Calculations on a Ga atom (neighbours O at 1.90, 1.92, 1.96 and 1.99 Å; H at 1.74 Å; nearest metal In at 3.07 Å; 1.74 Å from the defect) at an O vacancy holding one H (charge +1; as H on metal; the missing O was bonded to 3 In and 1 Ga; nearest metals Ga at 1.8 Å, In at 2.2 Å, In at 2.3 Å, In at 2.3 Å and In at 3.4 Å) in a-In–Ga–Zn–O with cation ratio In:Ga:Zn = 5:1:3 with DFT-r2SCAN (remark: not checked against measurements; a learned potential made the glass; without the cell's charged background, about 0.2 eV higher per unit of positive charge; with the core hole its sign may differ) yield a Ga 1s binding energy shift in the initial-state approximation, relative to the Ga mean in the pristine film of 0.42 eV and a defect-induced initial-state shift in the Ga 1s binding energy of the same atom of 0.36 eV.

Calculations on Fe substituting for Zn in ZnO (charge +1, spin 5/2, about C3v symmetry, nucleus: Zn with 4 O at 1.95 to 2.03 Å, 3.26 Å from the atom with the most spin, mean of 9 alike) with r2SCAN on HSE06 geometries (remark: the isotropic part lacks core polarization) yield an a_iso(⁶⁷Zn) of 0.62 MHz and an axial component (A∥ − A_iso)/2 of the ⁶⁷Zn hyperfine tensor of 0.23 MHz.